CH3OH(ads) → CH3O(ads) + H(ads) on Me-amd-precovered (2.4 nm⁻²) Ru(10-15), 1.69 nm² cell, Me-amd: N,N'-dimethylacetamidinate | optB88-vdW//rev-vdW-DF2 (remark: the same calculation in rev-vdW-DF2 missed its lab check on clean surfaces' barriers; any barrier to entering the layer is left out) | energy of the activated complex relative to the reactant in the gas phase: -0.12 eV
H3PO4-assisted reaction of H2O with Si(SiH3)2(OH)-H (Si cluster model) that breaks the Si–H bond in aqueous solution, 1 M etchant, 3 more waters treated explicitly, associative channel | ωB97M-V/C-PCM//B3LYP-D4 (remark: this method missed its lab check; in ωB97M-V/SMD it lies below a neighboring minimum, so is no barrier from that side) | Gibbs free energy of the second transition state (H transfer) relative to the separated reactants at 25 °C: 109.4 kJ/mol
β-phase Si3N4 (0001) surface with areal densities of 6.0 NH2/nm² and 6.0 NH/nm², band of the rock of CH3 bonded to C (mixed with the rock of CH3 bonded to N; the higher in wavenumber of 2 such; 2 modes per cell) at the reacting site before the step N-Hf(NH2)(NEtMe)2* + NH3 → N-Hf(NH2)2(NEtMe)* + HNEtMe (earlier: Hf(NEtMe)4 binds at N-H and loses NEtMe as HNEtMe, then NH3 replaces the grafted group's NEtMe with NH2, releasing HNEtMe), simulation cell of 1.5 nm² | r2SCAN+rVV10 (remark: not checked against measurements) | out-of-plane IR intensity per cell: 0.7 km/mol
perovskite CaTiO3 with 1 substitutional Sc_Ti and 1 interstitial H in 8 formula units, lowest-energy config. found, stress σ = 0, s.g. P1 | r2SCAN+rVV10 (remark: not checked against measurements) | effective co-ordination number of titanium: 5.7 | Δr_max(Ti) from the ideal site: 0.16 angstrom | mean scandium–ligand distance: 2.078 angstrom | smallest nearest-neighbor distance around Sc: 2.062 angstrom | effective co-ordination number of scandium: 6 | Δr_max(Sc) from the ideal site: 0.04 angstrom